uncovered (110) face of tantalum, Si atom (bonded to 2 N and 2 C) of intact adsorbed SiMe2(NMe2)2, coverage 0.81 × 10¹⁴ cm⁻² / r2SCAN ΔSCF on r2SCAN+rVV10 geometries (remark: not checked against measurements; at best metastable, as a reacted form is lower) / core-level Si 2p3/2 binding-energy shift (relative to Si bonded to 2 N and 2 C in gaseous SiMe2(NMe2)2, after adding the adsorbate-free surface's work function) 1.08 eV / initial-state part of the Si 2p3/2 shift (relative to Si bonded to 2 N and 2 C in gaseous SiMe2(NMe2)2, after adding the adsorbate-free surface's work function) 3.03 eV / final-state (screening) part of the Si 2p3/2 shift (relative to Si bonded to 2 N and 2 C in gaseous SiMe2(NMe2)2, after adding the adsorbate-free surface's work function) -1.95 eV
clean monoclinic HfO2(001) surface, Si atom (bonded to 4 H, and to O and Hf of the surface) of intact adsorbed SiH4, coverage 0.95 × 10¹⁴ cm⁻² / PBEsol ΔSCF on r2SCAN+rVV10 geometries (remark: not checked against measurements; the surface is metastable, as it has a lower form; at best metastable, as a reacted form is lower; a bond of the surface opens) / Si 2p3/2 chemical shift referenced to the silicon atom bonded to 4 H in the free SiH4 molecule 0.04 eV
bare TiN(100), Si atom (bonded to Ti of the surface) of intact adsorbed SiI4, coverage 0.86 per nm² / PBEsol ΔSCF on r2SCAN+rVV10 geometries (remark: not checked against measurements; partly dissociated, with a bond stretched by over 18%; at best metastable, as a reacted form is lower) / work-function-corrected Si 2p3/2 binding energy shift vs. Si with 4 bonded I neighbours in SiI4 vapour (Φ of the adsorbate-free surface added) -6.11 eV
uncovered (110) face of molybdenum, Si atom (in C8H20N2Si; bonded to H and 2 N, and to 2 Mo of the surface) of reacted SiH2(NEt2)2 (split into C8H21N2Si (on Mo) and H (on Mo)), coverage 0.65 × 10¹⁴ cm⁻² / r2SCAN ΔSCF on r2SCAN+rVV10 geometries (remark: not checked against measurements; other products may be lower) / core-level Si 2p3/2 binding-energy shift (relative to Si bonded to 2 H and 2 N in gaseous SiH2(NEt2)2, after adding the adsorbate-free surface's work function) -0.91 eV / initial-state part of the Si 2p3/2 shift (relative to Si bonded to 2 H and 2 N in gaseous SiH2(NEt2)2, after adding the adsorbate-free surface's work function) 1.86 eV / final-state (screening) part of the Si 2p3/2 shift (relative to Si bonded to 2 H and 2 N in gaseous SiH2(NEt2)2, after adding the adsorbate-free surface's work function) -2.77 eV
uncovered (0001) face of cobalt, Si atom (in C5H16NSi2; bonded to N and 3 C) of reacted SiMe3(NHSiMe3) (split into C5H16NSi2 (on Co) and CH3 (on Co)), coverage 0.68 × 10¹⁴ cm⁻² / r2SCAN ΔSCF on r2SCAN+rVV10 geometries (remark: not checked against measurements; other products may be lower) / core-level Si 2p3/2 binding-energy shift (relative to Si bonded to N and 3 C in gaseous SiMe3(NHSiMe3), after adding the adsorbate-free surface's work function) -0.28 eV / initial-state part of the Si 2p3/2 shift (relative to Si bonded to N and 3 C in gaseous SiMe3(NHSiMe3), after adding the adsorbate-free surface's work function) 1.45 eV / final-state (screening) part of the Si 2p3/2 shift (relative to Si bonded to N and 3 C in gaseous SiMe3(NHSiMe3), after adding the adsorbate-free surface's work function) -1.73 eV
bare Cu2O(111), Si atom (in ClH2Si; bonded to 2 H and Cl, and to O of the surface) of reacted SiH2Cl2 (split into ClH2Si (on Cu and O) and Cl (on Cu)), coverage 0.81 per nm² / PBEsol ΔSCF on r2SCAN+rVV10 geometries (remark: not checked against measurements; another termination may be more stable; the surface is metastable, as it has a lower form; includes a rearrangement of the slab; other products may be lower; less sure, as electrons probably drifted into a level that the hole pulls down) / Si 2p3/2 XPS chemical shift vs. Si bonded to 2 H and 2 Cl in SiH2Cl2 vapor -1.52 eV
clean (1-102)-oriented α-Al2O3 surface, Si atom (in C3H9Si; bonded to 3 C, and to O of the surface) of reacted SiMe3Cl (split into C3H9Si (on O) and Cl (on Al)), coverage 0.82 × 10¹⁴ cm⁻² / PBEsol ΔSCF on r2SCAN+rVV10 geometries (remark: not checked against measurements; other products may be lower) / Si 2p3/2 binding energy shift relative to Si bonded to 3 C and one Cl in gas-phase SiMe3Cl -0.51 eV
O(2×2)/Ru(0001) surface with hcp-site O at 1/4 ML coverage, Si atom (in C8H20N2Si; bonded to 2 N, and to O and 2 Ru of the surface) of reacted SiH2(NEt2)2 (split into C8H20N2Si (on O and Ru) and 2 × H (on Ru)), coverage 0.57 × 10¹⁴ cm⁻² / RPBE ΔSCF on r2SCAN+rVV10 geometries (remark: not checked against measurements; other products may be lower) / core-level Si 2p3/2 binding-energy shift (relative to Si bonded to 2 H and 2 N in gaseous SiH2(NEt2)2, after adding the adsorbate-free surface's work function) -0.25 eV
α-quartz SiO2(10-10) (vicinal silanol density 7.6 nm⁻²), Si atom (in C5H16NSi, which has no bond to the surface; bonded to N and 3 C) of reacted SiMe3(NMe2) (turned into C5H16NSi (with H from the slab, with no bond to the surface)), coverage 0.76 × 10¹⁴ cm⁻² / r2SCAN ΔSCF on r2SCAN+rVV10 geometries (remark: not checked against measurements; other products may be lower) / binding-energy shift ΔE_B of the Si 2p3/2 level from that of Si bound to N and 3 C in gaseous (CH3)3SiN(CH3)2 1.43 eV / initial-state contribution to the Si 2p3/2 core-level shift relative to Si bonded to N and 3 C in gaseous SiMe3(NMe2) 2.07 eV / final-state component of the Si 2p3/2 core-level shift (CLS) vs. Si bonded to N and 3 C in gas-phase Me3SiNMe2 -0.64 eV
bare Si0.5Ge0.5(100), with buckled dimers (p(2×2)), Si atom (in SiH3; bonded to 3 H, and to Si of the surface) of reacted Si2H6 (split into SiH3 (on Si) and SiH3 (on Ge)), coverage 0.82 per nm² / r2SCAN ΔSCF on r2SCAN+rVV10 geometries (remark: not checked against measurements; one random arrangement of the alloy; other products may be lower) / Si 2p3/2 XPS chemical shift referenced to the Si atom bonded to Si and 3 H in the free Si2H6 molecule -1.78 eV / initial-state Si 2p3/2 CLS vs. Si with 3 H and one Si as nearest neighbors in Si2H6 vapor 0.24 eV / ΔBE_final-state(Si 2p3/2) vs. Si bonded to 3 H and Si in Si2H6(g) -2.02 eV
Ge(100)-2×1 surface saturated with H–Ge–Ge–OH dimers, all oriented the same way within a row, Si atom (in HISi; bonded to H and I, and to 2 O of the surface) of reacted SiH2I2 (split into H3IO2Si (with H2O2 from the slab, with no bond to the surface), H (on Ge) and I (on Ge)), coverage 0.78 × 10¹⁴ cm⁻² / PBEsol ΔSCF on r2SCAN+rVV10 geometries (remark: not checked against measurements; other products may be lower) / Si 2p3/2 XPS chemical shift vs. Si bonded to 2 H and 2 I in SiH2I2 vapor -1.30 eV
clean NiSi(010) surface (indexed in Pnma with b as the shortest axis), Si atom (bonded to 2 F, and to 2 Si of the surface) of intact adsorbed SiF2, coverage 0.89 × 10¹⁴ cm⁻² / RPBE ΔSCF on r2SCAN+rVV10 geometries (remark: not checked against measurements; the thin slab distorts; the surface is metastable, as it has a lower form; at best metastable, as a reacted form is lower) / work-function-corrected Si 2p3/2 binding energy shift vs. Si with 2 bonded F neighbours in SiF2 vapour (Φ of the adsorbate-free surface added) -4.54 eV